D022 VPd3 in I4/mmm by EV93 => electronic density of states near the Fermi level (within about 0.4 eV) 0.845 states/eV per atom, degree of spin polarisation around E_F 31.71 %, maximum local spin moment 0.724 μ_B
Ta2MoSe4Te2 in P3m1, Cl_Te defect (site 2 of 2), 1 of 8 replaced by optB88-vdW (remark: doubtful: it includes the strain energy of another functional's geometry) => substitution energy -0.94 eV
Y2SnC in P6_3/mmc by r2SCAN+SOC => E_form -0.72 eV atom⁻¹
BaGaSbF in P4/nmm by TM (remark: doubtful: it includes the strain energy of another functional's geometry) => E_form -1.82 eV atom⁻¹